Formula  Space group  Method  Shortest center-to-vertex distance in the Pb coordination polyhedron [angstrom]  Maximum distance from Pb to its first-shell neighbors [angstrom]
Pb5Ge4Si7  Pm, no. 6  r2SCAN meta-GGA  2.601  3.517
PbGe7SeTe7  Cm  r2SCAN meta-GGA  3.057  3.402